Simulation summary

When Bi2Sb2S3Te3 in Cm is calculated with PET-OMAD-S+D3(BJ) (machine-learned potential), the lowest ω_opt(Γ) (< 0 if imaginary) is 37.35 cm-1. When a neutral Al-on-Pt antisite in LiPtAl2 in Fm-3m (32-atom cell, from the pure elements) is calculated with revTPSS (remark: doubtful: it includes the strain energy of another functional's geometry), the formation enthalpy is 3.25 eV. When ordered Mg0.5Cd0.5S(11-20) in P3m1 (4.1 Å film) is calculated with PET-MAD-S 1.6 (machine-learned potential), the surface energy γ is 0.46 J/m². When MoSi3C4 in P-43m is calculated with PET-OMat-S (machine-learned potential) (remark: not the ground state), the K0 is 195 GPa. When neutral V(Ga) (3-fold site) in Ga2CS in P3m1 (under +2% of biaxial strain in the (0001) plane (on the ordered crystal's own axes), 36-atom cell) is calculated with HSE06+D3(BJ) (remark: doubtful), the computed widest DOS gap near the Fermi level EF is 1.262 eV and the total magnetization of the cell is 1 μ_B. When the (110) surface of TaW3 in Fm-3m (4.5 Å film) is calculated with DFT (LDA) (remark: doubtful), the density of states within about 0.2 eV of the Fermi energy is 0.903 states/eV per atom. When MgCdZn2SeS3 in Cm is calculated with DFT-PBEsol, the effective mass of electrons is 0.16 m_0. We ran r2SCAN+D3(BJ) on Bi(Zn) in ordered Mg0.6Zn0.4O in R-3m (1 in 14) and found that its substitution energy is 5.28 eV.